DFT results

Within scalar-relativistic r2SCAN, a free pair of neutral lithium and bromine atoms (lowest-energy state found, ratio of the interatomic potential to the unscreened nuclear repulsion) (remark: not checked against measurements) is found to have a ratio of the interatomic potential to the unscreened nuclear Coulomb repulsion at 0.35 Å of 0.148, a ratio of the interatomic potential to the unscreened nuclear Coulomb repulsion at 0.4 Å of 0.124, a ratio of the interatomic potential to the unscreened nuclear Coulomb repulsion at 0.45 Å of 0.104, a ratio of the interatomic potential to the unscreened nuclear Coulomb repulsion at 0.5 Å of 0.0868, a ratio of the interatomic potential to the unscreened nuclear Coulomb repulsion at 0.6 Å of 0.0598 and a ratio of the interatomic potential to the unscreened nuclear Coulomb repulsion at 0.7 Å of 0.0423.

Within LAK on r2SCAN geometries, an O atom (bonded to 1 In and 2 Zn; 1.57 Å from the defect) at interstitial H (charge +1; as a hydroxyl; nearest metals Zn at 2.3 Å, Zn at 2.3 Å, Zn at 2.6 Å, Zn at 2.6 Å and In at 2.8 Å) in amorphous InGaZnO₄ (remark: such values missed their lab check; a learned potential made the glass) is found to have a ¹⁷O C_Q of 4.13 MHz.

Within r2SCAN+rVV10, TiN(111), with a full layer of O in the places of the next N (remark: an idealized termination) is found to have a work function φ of 5.63 eV.

A C atom (in a molecule with no bond to the surface; bonded to 3 H and N; one of 2 alike) of intact adsorbed SiMe3(NMe2) on OH-terminated amorphous SiO₂ (4.1 OH nm⁻²) (0.69 nm⁻² coverage) was studied in r2SCAN ΔSCF on r2SCAN+rVV10 geometries (remark: its lab check passed, but had no case like this; one small patch, and a learned potential made the glass; the surface is metastable, as it has a lower form), where its C 1s core ionization energy (relative to the vacuum level of the surface with no adsorbate, calibrated using one experimental peak) equals 291.35 eV.

The reaction [C4H9S]* + Hf(OtBu)4 → OtBu* + [C4H9S]Hf(OtBu)3 (Hf(OtBu)4 = tetrakis(tert-butoxo)hafnium) at a full inhibitor layer of butanethiol (bound by BuSH + OH* → C4H9S* + H2O; 3.3 per nm²) on amorphous HfO2 with 6.7 OH per nm² (1.19 nm² cell, gas at 10 Pa) was studied in transition-state theory on ωB97M-V//r2SCAN+rVV10 (remark: not checked against measurements; crowded by its periodic images; from a constrained structure, not a true saddle; one patch of a glass that a learned potential made; the separated products may be too high; with estimated vibrations), where its log10 of the site-normalized net reaction rate in s⁻¹ at 150 °C, with competing channels neglected equals -12.8, its log10 of the site-normalized net reaction rate in s⁻¹ at 250 °C, with competing channels neglected equals -11.8 and its log10 of the site-normalized net reaction rate in s⁻¹ at 350 °C, with competing channels neglected equals -11.1.

the Mo(110) surface reaction step Zn(C₂H₅)₂(s) + MoOF₄(s) → Zn(C₂H₅)₂F(s) + MoOF₃(s), with (s) denoting an adsorbed surface species was studied in harmonic transition-state theory on RPBE//rev-vdW-DF2 (remark: a bond is so stretched that an adsorbate may be little more than its pieces; the barrier may be too low, as DFT didn't follow the whole path), where its log₁₀(k_−1/s⁻¹), reverse step, per site with θ = 1 for each reacting adsorbate, T = 300 °C equals 3.4.

Within r2SCAN+rVV10, β-Si3N4(0001) with 6.0 F and 6.0 NH per nm², after adsorbing 2.7 HF per nm² (1.50 nm² cell) (remark: a rebuilt layer, which a real surface needn't reach) is found to have a mean Bader charge before the modification, lifted surface N bonded to 3 H of the added atoms of -2.01 e and an average Bader atomic charge after the modification, for lifted surface N bonded to 3 of the added H of -1.13 e.

Within LAK on r2SCAN geometries, an In atom (bonded to 5 O; 3.42 Å from the defect) at interstitial H (charge -1; as a hydroxyl; nearest metals In at 2.6 Å, In at 2.6 Å, In at 3.2 Å, Ga at 3.2 Å and In at 3.3 Å) in amorphous In-Ga mixed oxide with a molar In-to-Ga ratio of 3:1 (remark: such values missed their lab check, which had only other elements; a learned potential made the glass; it may ionize in a larger cell; metals trap two of the electrons, and in HSE06 such forms are almost never as stable as charge +1) is found to have a quadrupole coupling constant C_Q of ¹¹⁵In of 191 MHz.

Within rev-vdW-DF2, solid Zr(C13H14)Br2 (C13H14 has SMILES CC(C)(c1ccc[cH-]1)c1ccc[cH-]1) (crystal of discrete molecules packed in P21/m, 2 f.u. in the primitive cell) (remark: this method missed its lab check on differences between like compounds) is found to have a ZPE(gas) − ZPE(crystal) of -1.3 kJ/mol.

the dissociation of adsorbed C₂H₆ into adsorbed C₂H₅ and adsorbed H on the Si-terminated (021) surface of C49-TiSi₂ (indexed with a < c < b) was studied in optB88-vdW//rev-vdW-DF2 (remark: the same calculation in rev-vdW-DF2 missed its lab check), where its activation energy (E_a) relative to the adsorbed reactant state equals 1.57 eV and its transition-state energy referenced to the vapor-phase reactant equals 1.32 eV.

Within harmonic transition-state theory on RPBE//rev-vdW-DF2, the reaction Ru(PhEt)(chd)* → Ru(chd)* + PhEt* on Ru(0001) precovered with 5.0 O per nm² (1.59 nm² cell, PhEt: ethylbenzene, chd: 1,3-cyclohexadiene) (remark: any barrier to entering the layer is left out; DFT didn't follow the whole path; the saddle is mainly another motion than the bond's breaking; may be too fast, as any rise to the separated fragments isn't counted) is found to have a common logarithm of the reaction probability per surface collision from the gas phase at 300 °C, layer blocking not included of -22.6.

Within rev-vdW-DF2//r2SCAN+rVV10, (cyclopentadienyl)tris(dimethylamido)hafnium adsorbed on a full inhibitor layer of benzaldehyde (bound by benzaldehyde → C7H5O* + ½ H2; 2.0 per nm²) on clean W(110) (lateral cell area: 1.48 nm²) (remark: not checked against measurements) is found to have a molecular adsorption energy, E(surface + molecule) − E(surface) − E(molecule) of -0.80 eV.

monoclinic (P21/c) HfO2 with Sm on 18.8% of the cation sites and compensating vacancies on 4.69% of the O sites (stress-free, one quasi-random Hf26Sm6O61 cell) was studied in HSE06 (remark: not checked against measurements; 4f levels left out), where its calculated bandgap (counting any defect levels) equals 5.41 eV.

Within r2SCAN, an unsupported Ø 1.47 nm nanowire with [110] axial orientation, made of Al (space group Fm-3m, no. 225) (30 atoms per unit cell) (remark: this method missed its lab check on elements' work functions) is found to have a work function of 4.22 eV.

tetragonal (P42/nmc) ZrO₂ co-doped with Al on 3.12% and Gd on 3.12% of the cation sites, with compensating vacancies on 1.56% of the O sites (0 GPa, Zr₃₀AlGdO₆₃ quasirandom supercell, single configuration) was studied in HSE06 on r2SCAN+rVV10 geometries (remark: not checked against measurements; 4f levels left out), where its HOMO energy relative to the polar Pca2_1 phase, anion-aligned equals -0.08 eV and its ΔE_CBM vs polar Pca21 phase (anion alignment) equals 0.29 eV.

Within RPBE ΔSCF on r2SCAN+rVV10 geometries, a surface Cu atom (bonded to 9 Cu, and to Br and Ge of the adsorbate; level with the adsorbate-free surface's top heavy atom; one of 2 alike) beside reacted GeBr4 (split into Br2Ge (on Cu) and 2 × Br (on Cu)) on clean Cu(111) (1.14 nm⁻² coverage) (remark: its lab check passed, but had no case like this; other products may be lower) is found to have a Cu 2p3/2 core-electron binding energy (CEBE) from E_F on a scale anchored to one measured line of 932.82 eV and a ΔE_B(Cu 2p3/2) relative to the substrate line of 0.01 eV.

Within HSE06-D3(BJ)//r2SCAN+rVV10, the etch step (*Si)SiH3 + H(g) → *Si• + SiH4(g) (H• breaking the last Si-Si back bond; once the site has reacted with 2 H2) on Si(100)-(2×1), with one H on each dimer atom (1.18 nm² cell) (remark: not checked against measurements) is found to have a ΔE (separated reactants → separated products) of -1.16 eV, a reaction energy from the separated reactants to the adsorbed products, before desorption of -1.53 eV and a desorption energy of the volatile product of 0.36 eV.

Within a collision-limit estimate on CCSD(T)//PBE0-D3(BJ), the gas-phase reaction TiF(OH)3 → TiF(OH)2 + OH (remark: not checked against measurements) is found to have a log₁₀ of the upper-bound high-pressure-limit rate coefficient in s⁻¹ at 200 °C of -30.3, a log₁₀ of the upper-bound high-pressure-limit rate coefficient in s⁻¹ at 300 °C of -21.9 and a log₁₀ of the upper-bound high-pressure-limit rate coefficient in s⁻¹ at 400 °C of -16.0.

Within LDA, perovskite SrTiO3 with 3 Ba for Sr in 4 formula units (lowest arrangement found, (110) film at 0% biaxial strain, space group Pm, pseudocubic axes a ≤ b) (remark: the same calculation in PBEsol on the r2SCAN+rVV10 structure missed its lab check; for one orientation of the dopants) is found to have an electronic dielectric constant along a of 6.28, a high-frequency dielectric constant along b of 6.28 and a clamped-ion dielectric constant in the c direction of 6.30.

A Ga atom (neighbours O at 1.85, 1.86, 1.88 and 1.89 Å; nearest metal Ga at 2.95 Å; 5.09 Å from the defect) at an O vacancy holding one H (charge 0; as H on metal; the missing O was bonded to 1 Ga and 3 Zn; nearest metals Zn at 1.5 Å, Ga at 2.1 Å, Zn at 2.6 Å, Zn at 3.1 Å and Ga at 3.2 Å) in amorphous In-Ga-Zn oxide (In:Ga:Zn = 1:3:6) was studied in LAK on r2SCAN geometries (remark: not checked against measurements; a learned potential made the glass; the isotropic part lacks core polarization; this form is never the stable one in HSE06), where its isotropic component of the ⁶⁹Ga hyperfine coupling tensor equals 19.5 MHz, its gallium-69 principal hyperfine value of least magnitude equals 18.3 MHz, its principal ⁶⁹Ga hyperfine coupling constant of intermediate magnitude equals 18.8 MHz and its largest-magnitude principal value of the ⁶⁹Ga hyperfine tensor equals 21.4 MHz.

gaseous SiH(NHMe) (name: hydrido(methylamido)silicon) was studied in ωB97M-V//ωB97X-D3(BJ) (remark: more diffuse functions might bind the anion more; the ion is at best metastable), where its Si 3p character of the added electron's orbital in the geometry-optimised anion equals 83 %, its N 2p character of the added electron's orbital in the geometry-optimised anion equals 8 %, its excess-electron MO fraction outside the free atoms' occupied AO shells (optimized anion) equals 7 % and its excess-electron orbital RMS radius (optimised anion) equals 2.4 Å.

Within RPBE//rev-vdW-DF2, CH₃O-covered Si-terminated Mo₃Si(110) (simulation cell of 1.35 nm² in the surface plane) (remark: not checked against measurements) is found to have an average formation energy per adsorbate at a coverage of 0.7 nm⁻², relative to gas-phase CH₄, H₂O and H₂ of 0.79 eV, an average formation energy per adsorbate at a coverage of 3.0 nm⁻², relative to gas-phase CH₄, H₂O and H₂ of 0.91 eV, an average formation energy per adsorbate at a coverage of 5.9 nm⁻², relative to gas-phase CH₄, H₂O and H₂ of 0.98 eV, an average formation energy per adsorbate at a coverage of 7.4 nm⁻², relative to gas-phase CH₄, H₂O and H₂ of 1.01 eV, an average formation energy per adsorbate at a coverage of 8.9 nm⁻², relative to gas-phase CH₄, H₂O and H₂ of 1.24 eV and an average formation energy per adsorbate at a coverage of 9.6 nm⁻², relative to gas-phase CH₄, H₂O and H₂ of 1.41 eV.

Within r2SCAN, an Al interstitial in Al₃Zr₄ (space group P6/mmm, no. 191) (remark: this method missed its lab check on diffusion in compounds; a lower path may exist) is found to have a migration barrier in the basal plane of 0.27 eV, a Q⊥c (formation plus migration), stoichiometric crystal at 300 °C of 4.57 eV, a migration energy along the c axis of 1.13 eV and a c-axis diffusion activation energy Q, E_f + E_m, stoichiometric composition at 300 °C of 5.43 eV.

Within HSE06 + Boltzmann transport with a constant mean free path, PbPd₂Lu₂ (space group P4/mbm, no. 127) (after r2SCAN structural relaxation) (remark: the same calculation in r2SCAN missed its lab check) is found to have a 295 K ordinary Hall coeff. (low field, B along a, − for electrons, + for holes) of 0.394 ×10⁻¹⁰ m³/C, a weak-field ordinary Hall constant at 295 K for a c-axis field (positive if hole-like) of -1.14 ×10⁻¹⁰ m³/C and an ordinary R_H at 295 K (low-field limit, directional average, negative if electron-like) of -0.117 ×10⁻¹⁰ m³/C.